First-principles data

formula	space group	case	method	density of electronic states g(E) within roughly 0.4 eV on either side of the Fermi level [states/eV per atom]
Ga4RhRu2Sc	#166	In substitutional on Ga (next to 6 Ga, 1 Rh, 4 Ru and 3 Sc), 1 of 16 replaced	HSE	0.259
Sn3Co2La9	#164	-	r²SCAN	0.827